P substituting for W at the (211) twin boundary in C11b WSi2, substituting for W 0.8 Å from the boundary plane, one solute atom per 0.85 nm² | r²SCAN (remark: not checked against measurements; the solute relaxes over 1 Å off that site) | segregation energy relative to a substitutional site in bulk WSi2 (negative = favorable segregation): -2.57 eV